Computed values

DFT (PBEsol) predicts that MgCdHgS3 [C2221, #20] has a bulk modulus of 60 GPa.
DFT (PBEsol) gives TlRhSe2 [R-3m, #166] a bulk modulus of 62 GPa.
PET-OMat-S (machine-learned potential) predicts that RhMn3Ag2 [Amm2] (remark: not the ground state) has a bulk modulus of 94 GPa.
PET-OMat-S (machine-learned potential) predicts that NbMoSi [Pnma, #62] has a bulk modulus of 206 GPa.
HSE06 hybrid DFT gives MoRh2 [I4/mmm] a bulk modulus of 286 GPa.
r2SCAN meta-GGA predicts that MgCd2Sn2S5 [R-3m, #166] has a bulk modulus of 71 GPa.
r2SCAN meta-GGA gives Pd5AuP [P4/mmm, #123] a bulk modulus of 177 GPa.
DFT (PBEsol) gives YbGa2P2 [P-3m1, #164] a bulk modulus of 63 GPa.